Computed values

formula; symmetry; system; method; remark; result
MnCo₄(121); I4/m, no. 87; -; r2SCAN meta-GGA; -; adsorption energy of O by r2SCAN -0.622 eV
HfGaGe; Cmcm; (131) surface, slab: large; r2SCAN meta-GGA; -; adsorption energy of O by r2SCAN -1.702 eV
Fe2CoAl; P4/nmm; (112) surface, slab: large; r2SCAN meta-GGA; -; adsorption energy of O by r2SCAN -1.041 eV
Mo2Pd3; C2/m; (111) surface, slab: large; r2SCAN meta-GGA; -; "adsorption energy of O by r2SCAN -1.257 eV; adsorption energy of OOH by r2SCAN 2.55 eV; adsorption energy of O less that of OOH by r2SCAN -3.80 eV"
Pd2Au; C2/c; (001) surface, slab: large; r2SCAN meta-GGA; -; adsorption energy of O by r2SCAN 1.76 eV
Mn₅Fe₃(221); Cmmm, no. 65; -; r2SCAN meta-GGA; -; "adsorption energy of O by r2SCAN -1.46 eV; adsorption energy of N by r2SCAN -0.98 eV; adsorption energy of N less that of O by r2SCAN 0.477 eV"
Hf₂Ta₂C₃; C2/m, no. 12; -; r2SCAN meta-GGA; −3.52 eV on another face; adsorption energy of O by r2SCAN -2.403 eV
LaCu2Sb2; Cmcm; (100) surface, slab: large; r2SCAN meta-GGA; -; adsorption energy of O by r2SCAN -2.30 eV
Fe2Pt3Al; Cmmm; (132) surface; r2SCAN meta-GGA; -; adsorption energy of O by r2SCAN -0.39 eV
Co₃Ni₈(312̄); C2/m, no. 12; -; r2SCAN meta-GGA; -; adsorption energy of O by r2SCAN -0.206 eV
Zr₅BN₄; I4/m, no. 87; slab: large; r2SCAN meta-GGA; -; adsorption energy of O by r2SCAN -1.594 eV
NiIr₃(112); I4/mmm, no. 139; -; r2SCAN meta-GGA; -; "adsorption energy of O by r2SCAN 0.30 eV; adsorption energy of CO by r2SCAN -2.23 eV; adsorption energy of O less that of CO by r2SCAN 2.536 eV"
KLi2Cu3As2; R-3m; (11-20) surface, slab: large; r2SCAN meta-GGA; -; adsorption energy of O by r2SCAN -1.14 eV
RhCuAl₂(110); Cmme, no. 67; -; r2SCAN meta-GGA; -; "adsorption energy of O by r2SCAN -1.123 eV; adsorption energy of OOH by r2SCAN 2.83 eV; adsorption energy of O less that of OOH by r2SCAN -3.96 eV"
Mn₃Fe₂(011̄5); R3̄m, no. 166; -; r2SCAN meta-GGA; -; "adsorption energy of O by r2SCAN -1.40 eV; adsorption energy of N by r2SCAN -1.01 eV; adsorption energy of N less that of O by r2SCAN 0.382 eV"
CaPd₂Au₄(001); I4/mmm, no. 139; slab: large; r2SCAN meta-GGA; -; adsorption energy of O by r2SCAN 1.32 eV
YB₆ (yttrium hexaboride); Pm3̄m, no. 221; (111) surface plane; r2SCAN meta-GGA; -; adsorption energy of O by r2SCAN -1.469 eV
YPd(010); Cmcm, no. 63; -; r2SCAN meta-GGA; -; "adsorption energy of O by r2SCAN -2.10 eV; adsorption energy of CO by r2SCAN -1.54 eV; adsorption energy of O less that of CO by r2SCAN -0.559 eV"
Pt₅SnP(001); P4/mmm, no. 123; -; r2SCAN meta-GGA; -; "adsorption energy of O by r2SCAN 0.409 eV; adsorption energy of OOH by r2SCAN 3.15 eV; adsorption energy of O less that of OOH by r2SCAN -2.74 eV"
Fe₁₃Ir₃(110); P4/mmm, no. 123; -; r2SCAN meta-GGA; -; adsorption energy of O by r2SCAN -1.319 eV
Pd₂BiTe; P6̄m2, no. 187; -; r2SCAN meta-GGA; -; "adsorption energy of O by r2SCAN 1.87 eV; adsorption energy of CO by r2SCAN -1.21 eV; adsorption energy of O less that of CO by r2SCAN 3.077 eV"
FeCu(101); P4/mmm, no. 123; -; r2SCAN meta-GGA; -; adsorption energy of O by r2SCAN -0.559 eV
η6-Cu5Sn4; C2; (100) surface, slab: large; r2SCAN meta-GGA; -; adsorption energy of O by r2SCAN 0.307 eV
CoBe(100); Pm3̄m, no. 221; -; r2SCAN meta-GGA; -; "adsorption energy of O by r2SCAN -1.27 eV; adsorption energy of C by r2SCAN 1.01 eV; adsorption energy of C less that of O by r2SCAN 2.285 eV"
YMoC₂(101); Pnma, no. 62; -; r2SCAN meta-GGA; -; "adsorption energy of O by r2SCAN -2.23 eV; adsorption energy of N by r2SCAN -1.03 eV; adsorption energy of N less that of O by r2SCAN 1.203 eV"
Mo; Im-3m; (110) surface; r2SCAN meta-GGA; -; "adsorption energy of O by r2SCAN -1.87 eV; adsorption energy of C by r2SCAN 1.18 eV; adsorption energy of C less that of O by r2SCAN 3.05 eV"
MgPd₈Sb₂; Immm, no. 71; -; r2SCAN meta-GGA; +1.44 eV on another face; adsorption energy of O by r2SCAN 0.80 eV
gamma-MoC; P-6m2; (10-10) surface; r2SCAN meta-GGA; -; "adsorption energy of O by r2SCAN -1.23 eV; adsorption energy of N by r2SCAN -1.65 eV; adsorption energy of N less that of O by r2SCAN -0.421 eV"